Calculated properties

| crystal | space group | case | method | remark | result |
|---|---|---|---|---|---|
| orthorhombic perovskite barium titanium oxide | - | Ta_Ti defect | HSE06 hybrid DFT | further charges may be stable; By its imaginary polar vibration the perfect crystal would distort at 0 K, and these numbers are for the undistorted form | (+1/0) CTL above the VBM 3.45 eV; (+1/0) CTL below the CBM 0.46 eV |
| rutile germanium oxide | P4_2/mnm, no. 136 | F_O-N_O pair | HSE06 hybrid DFT | shallow levels aren't counted | lowest stable charge state 0 e |
| Hf6FeGa2 (11-20) surface | P-62m, no. 189 | outermost layer Hf, subsurface 2 Hf | r2SCAN meta-GGA | - | work function 3.75 eV |
| MgCr6P4 (10-10) surface | P-6m2, no. 187 | outermost layer Mg, subsurface 2 Cr | r2SCAN meta-GGA | - | work function 3.84 eV |
| MgSe1−xSx (x = 0.511) | F-43m, no. 216 | random substitutional alloy | r²SCAN+rVV10 | - | mean nearest-neighbour Mg–Se distance 2.55 Å; mean nearest-neighbour Mg–S distance 2.46 Å |
| Ba2LaBiO6 (11-1) surface | C2/m, no. 12 | outermost layer O, subsurface 2 Ba, from the bulk band edges | HSE06 hybrid DFT | - | valence band maximum below the vacuum level 4.94 eV |
| ErZnAsO (101) surface | P4/nmm, no. 129 | outermost layer As, subsurface ZnO, from the bulk band edges | HSE06 hybrid DFT | 4f levels left out | E_vac − E_CBM 3.37 eV |
| Al4SbAs3 | P-43m | (100) surface, ending in half a plane of SbAs over 2 Al | r²SCAN+rVV10 | - | height of occupied surface states above the valence-band maximum (VBM) 0.21 eV; directionally averaged tensile surface stress 1.5 N/m |
| La8PTe4S3 | R-3m | neutral S vacancy, S-rich | r²SCAN+rVV10 | - | ΔEf without atomic relaxation 5.67 eV |
| calcium selenogallate | Fddd, no. 70 | La_Ca defect, site at 0.12 0.12 0.12, multiplicity 8, Wyckoff letter a | r²SCAN with HSE06 band edges | further charges may be stable | (+1/-1) CTL above the VBM 2.64 eV; (+1/-1) CTL below the CBM 0.39 eV |
| θ-aluminium oxide | C2/m, no. 12 | Si_Al-V_Al pair | HSE06 hybrid DFT | the host may rearrange around Si_Al–v_Al(0); another spin is within 0.1 eV | net spin magnetic moment ms at defect charge 0 2 μB |
| Ca3Al2P4 | C2/c | (10-1) surface, ending in Al over CaP | r2SCAN meta-GGA | - | Δz of surface Al (positive away from the slab center) -0.65 Å |
| Hf2ZrPt4Sb4 | I-42m, no. 121 | Te_Sb defect, Wyckoff position 4c at (0, 0.5, 0), growth conditions giving the defect its lowest formation energy | r²SCAN with HSE06 band edges | further charges may be stable | formation energy with the Fermi level at midgap 0.63 eV |
| Sr2Zn2O2SeS | P3m1, no. 156 | V_O defect, 1c position, (x, y, z) = (2/3, 1/3, 0.94) | r²SCAN with HSE06 band edges | further charges may be stable | (+2/+1) CTL above the VBM 1.15 eV; (+2/+1) CTL below the CBM 1.95 eV; (+1/0) CTL above the VBM 1.56 eV; (+1/0) CTL below the CBM 1.54 eV |
| BaMn3(PO4)3 (011) surface | Imma, no. 74 | outermost layer half a plane of MnO4, subsurface 2 Mn, from the bulk band edges | r2SCAN meta-GGA | - | E_vac − E_CBM 5.43 eV |
| Na2UO2(BO3) | Cmcm, no. 63 | (110) facet, outermost layer O, subsurface O, from the bulk band edges | r²SCAN+U | - | E_vac − E_CBM 2.80 eV |
| Cu2Ga2Te3S (110) surface | C2, no. 5 | outermost layer Cu, subsurface Te, from the bulk band edges | r²SCAN+rVV10 | - | valence band maximum below the vacuum level 4.87 eV |
| cubic Sc2O3 | Ia-3 | N on O's site next to Zr on Sc's site | r2SCAN meta-GGA | - | metastable (+4/+3) CTL above the VBM 0.07 eV; metastable (0/-1) CTL above the VBM 4.67 eV; metastable (-1/-2) CTL above the VBM 4.61 eV |
| RhAsO4 | I41md | (101) surface, ending in As over O, from the bulk band edges | HSE06 hybrid DFT | - | valence band maximum below the vacuum level 5.51 eV |
| LaSiBO5 | P3_1, no. 144 | Al_Si defect | r²SCAN with HSE06 band edges | further charges may be stable | (0/-1) CTL above the VBM 1.22 eV; (0/-1) CTL below the CBM 5.96 eV |
| PtAu(SO4)2 (10-1) surface | C2/m, no. 12 | outermost layer O, subsurface 3 O | r2SCAN meta-GGA | - | local magnetic moment of the topmost Pt atoms 0.45 μB |
| Hf3Ni4Bi4 | I-42m, no. 121 | Te_Bi defect, Wyckoff position 4c at (0, 0.5, 0), growth conditions giving the defect its lowest formation energy | r²SCAN with HSE06 band edges | further charges may be stable | formation energy with the Fermi level at midgap 0.26 eV |
| Ir2ZnB2 (103) surface | I4/mmm, no. 139 | outermost layer B, subsurface Ir | r2SCAN meta-GGA | - | surface energy 1.73 J m-2 |
| WCoP | Pnma, no. 62 | V_W[0] defect, W-rich | r2SCAN meta-GGA | - | ΔEf without atomic relaxation 0.41 eV; variation of the total magnetic moment 0.0 μB |
| calcium metavanadate (010) surface | C2/m, no. 12 | outermost layer CaV2O6, subsurface CaV2O6, from the bulk band edges | r2SCAN meta-GGA | - | valence band maximum below the vacuum level 7.60 eV |
| α-Mg2V2O7 | P21/c | V vacancy, site 4e at 0.36 0.74 0.03 | r²SCAN with HSE06 band edges | further charges may be stable | (+2/+1) CTL above the VBM 1.00 eV; (+2/+1) CTL below the CBM 3.78 eV; (+1/0) CTL above the VBM 1.02 eV; (+1/0) CTL below the CBM 3.76 eV; (0/-1) CTL above the VBM 3.14 eV; (0/-1) CTL below the CBM 1.64 eV |
| Ta2PdSe5 | Cmcm | - | r²SCAN+rVV10 | - | density of states at the Fermi energy including spin-orbit interaction 0.12 per eV per atom |
| BaMoO4 | C2/m | (010) surface, ending in half a plane of O over Ba, Mo (out of MoO2), 2 O (out of MoO2), half a plane of O and Ba2Mo2O4 | r2SCAN meta-GGA | - | directionally averaged tensile surface stress 0.5 N/m |
| cubic perovskite caesium calcium fluoride | - | S_F defect | DD-RSH-CAM | further charges may be stable | (0/-1) CTL above the VBM 7.70 eV; (0/-1) CTL below the CBM 5.20 eV |
| BaSr2As2 | P-3m1, no. 164 | Sr_i defect, in the growth regime where the defect forms most readily | r²SCAN+rVV10 with HSE06 band edges | further charges may be stable | formation energy at the VBM for charge state +2 -1.53 eV; formation energy at the VBM for charge state +1 0.32 eV; formation energy at the VBM for charge state 0 2.30 eV |
| Ba3(BO3)P | P6_3/mmc, no. 194 | self-trapped hole polaron | r2SCAN meta-GGA | no self-trapped carrier was found | energy gain upon self-trapping 0.00 eV |
| Bi | C2/m | dilute Y solute | r²SCAN+rVV10 | it replaces Bi | enthalpy of solution from the pure element -1.28 eV; volume change 1.5 Å³ per solute atom |